Simulation summary

Task: estimate the r2SCAN result for molybdenum at the Σ5 (210)[001] symmetric tilt grain boundary in bcc tungsten (X_W substitutional at the GB, distance to GB plane 1.5 Å, one X atom per 0.90 nm²) (remark: this method missed its lab check).
Answer: segregation energy from a substitutional site in bulk W (negative if bound) -0.13 eV